Computed values

We ran r²SCAN on Al(Ti) Σ11 (332)/[11̄0] symmetric tilt grain boundary, fcc Al host with Ti at the boundary (one solute atom per 1.12 nm²) (remark: this method missed its lab check; may depend on the cell's size) and found that its ΔE_seg for the most stable segregation site, bulk Al substitutional reference (negative = attractive) is -0.11 eV. We ran RPBE on rescaled rev-vdW-DF2 geometries on a layer of N atoms adsorbed on the (010) surface of NiSi terminated by Ni and Si (axes b < a < c, 5.2 N atoms/nm²) (remark: the same calculation in rev-vdW-DF2 missed its lab check on pure metals) and found that its mean adsorption energy per N atom, N taken from gaseous NH₃ minus 3/2 H₂, negative if exothermic is 0.23 eV.